Within optB86b-vdW on r2SCAN geometries, Rh dissolved in hafnium nitride (HfN) (Fm-3m) (rich limits from the elemental reference phases or the onset of spontaneous vacancy formation, neglecting secondary compound phases) (remark: the same calculation in r2SCAN missed its lab check) is found to have an equilibrium Ea for Hf-vacancy-assisted diffusion from the ground-state site, Hf-rich of 5.32 eV, an activation energy for N-vacancy-mediated diffusion at equilibrium under Hf-rich conditions, referenced to the most stable site of 3.29 eV, an activation energy for Hf-vacancy-mediated diffusion at equilibrium under N-rich conditions, referenced to the most stable site of 2.83 eV and an equilibrium Ea for N-vacancy-assisted diffusion from the ground-state site, N-rich of 7.43 eV.